Compound & Symmetry & Method & Result \\
\hline
NaO$_{6}$Si$_{2}$Tb & P-1, #2 & r2SCAN & elastic constant C$_{44}$ 40.5 GPa; elastic constant C$_{55}$ 63.0 GPa; elastic constant C$_{66}$ 37.9 GPa; elastic constant C$_{14}$ -9.3 GPa; elastic constant C$_{15}$ -5.6 GPa; elastic constant C$_{16}$ 10.1 GPa \\
GaO$_{8}$RbSi$_{3}$ & P-1, #2 & r2SCAN & elastic constant C$_{11}$ 138 GPa; elastic constant C$_{12}$ 23.7 GPa; elastic constant C$_{13}$ 20.2 GPa; elastic constant C$_{22}$ 160 GPa; elastic constant C$_{23}$ 52.3 GPa; elastic constant C$_{33}$ 82.7 GPa \\
Ge$_{2}$MgO$_{6}$Sr & C2/c, #15 & r2SCAN & elastic constant C$_{11}$ 184 GPa; elastic constant C$_{12}$ 74.9 GPa; elastic constant C$_{13}$ 68.3 GPa; elastic constant C$_{22}$ 164 GPa; elastic constant C$_{23}$ 65.3 GPa; elastic constant C$_{33}$ 197 GPa \\
barium manganese titanium oxide (BaMn$_{3}$Ti$_{18}$O$_{38}$) & P-1, #2 & r2SCAN+U & elastic constant C$_{45}$ -5.0 GPa; elastic constant C$_{46}$ -3.4 GPa; elastic constant C$_{56}$ -8.8 GPa \\